First-principles data

pristine TiN(100), reaction [C2H6N]* + RuCpEt(CO)2 → [C2H6N]Ru(C5H5)Et(CO)* + CO (RuCpEt(CO)2 = dicarbonyl(cyclopentadienyl)(ethyl)ruthenium) at a full inhibitor layer of bis(dimethylamino)dimethylsilane (bound by SiMe2(NMe2)2 → SiC4H12N* + C2H6N*; 1.1 per nm²), less one molecule per cell,, 1.78 nm² cell | optB88-vdW//r²SCAN+rVV10 (remark: not checked against measurements) | reaction energy with the products still adsorbed, referenced to the separated reactants 0.99 eV | reaction energy from the separated reactants to the separated products 0.92 eV
hydroxylated monoclinic ZrO₂ (-111) surface with a bridging OH density of 4.5 nm⁻², reaction O-H* + Ru(acac)3 → O-Ru(acac)2* + Hacac (Ru(acac)3 = tris(acetylacetonato)ruthenium), 1.33 nm² cell | r²SCAN+rVV10 (remark: not checked against measurements) | reaction energy with the products still adsorbed, referenced to the separated reactants -1.44 eV | reaction energy from the separated reactants to the separated products 0.40 eV | reaction energy from the separated reactants to the separated products, with the surface annealed -0.94 eV | desorption energy of the gaseous by-product 1.84 eV
hydroxylated rutile SnO₂(110), with 4.7 terminal OH and 4.7 bridging OH per nm², reaction O-[C3H9Si]* + MoCl5 → O-MoCl4* + [C3H9Si]Cl at a full inhibitor layer of (dimethylamino)trimethylsilane (bound by SiMe3(NMe2) + H* → SiC3H9* + C2H7N; 2.3 per nm²), less one molecule per cell,, 1.29 nm² cell | HSE06-D3(BJ)//r²SCAN+rVV10 (remark: not checked against measurements; sensitive to the slab's thickness) | reaction energy with the products still adsorbed, referenced to the separated reactants -1.88 eV | reaction energy from the separated reactants to the separated products -1.06 eV
Mo (110), bare, reaction MoCl5 → MoCl4* + Cl* at a full inhibitor layer of phenylphosphonic acid (bound by PhPO3H2 → PC6H6O3* + ½ H2; 2.0 per nm²), 1.54 nm² cell | optB88-vdW//r²SCAN+rVV10 (remark: not checked against measurements; other bonds change too; the inhibitors move aside, over an unknown barrier) | reaction energy with the products still adsorbed, referenced to the separated reactants -3.35 eV
methylated amorphous SiO2 (a model of SiOCH), with 2.8 Si-CH3 and 1.4 OH per nm², reaction AlH3(NMe3) → AlH3* + NMe3 (AlH3(NMe3) = trihydrido(trimethylamine)aluminium) at a full inhibitor layer of (dimethylamino)trimethylsilane (bound by SiMe3(NMe2) + H* → SiC3H9* + C2H7N; 0.7 per nm²), 1.45 nm² cell | r²SCAN+rVV10 (remark: not checked against measurements; one patch of a glass that a learned potential made; the slab may have a lower form) | reaction energy with the products still adsorbed, referenced to the separated reactants 0.27 eV | reaction energy from the separated reactants to the separated products 0.63 eV
OH-terminated amorphous HfO₂ (6.7 OH nm⁻²), reaction O-H* + MoCp2H2 → O-MoH2(C5H5)* + CpH (MoCp2H2 = bis(cyclopentadienyl)dihydridomolybdenum), 1.19 nm² cell | r²SCAN+rVV10 (remark: not checked against measurements; one patch of a glass that a learned potential made) | reaction energy with the products still adsorbed, referenced to the separated reactants 0.16 eV | reaction energy from the separated reactants to the separated products 1.47 eV | reaction energy from the separated reactants to the separated products, with the surface annealed 0.60 eV | desorption energy of the gaseous by-product 1.31 eV
clean distorted cubic-phase TaN(100), reaction Hf(NMe2)4 → C8H23HfN4* + H* (by C-H scission, on the surface's metal atoms; Hf(NMe2)4 = tetrakis(dimethylamido)hafnium) at a full inhibitor layer of aniline (bound by aniline → C6H6N* + ½ H2; 3.9 per nm²), less one molecule per cell,, 1.54 nm² cell | optB88-vdW//r²SCAN+rVV10 (remark: not checked against measurements; its electronic state is in doubt; the ideal slab's distortion is peculiar to this cell) | reaction energy with the products still adsorbed, referenced to the separated reactants -2.11 eV
pristine NiAl(110), reaction C4H9S* → C4H9* + S* at a full inhibitor layer of butanethiol (bound by BuSH → C4H9S* + ½ H2; 6.5 per nm²), 0.92 nm² cell | optB88-vdW//r²SCAN+rVV10 (remark: r2SCAN+rVV10 missed its lab check on layers' densities and losses; the products may lie far above their lowest places) | ΔE_rxn (adsorbed products) 0.55 eV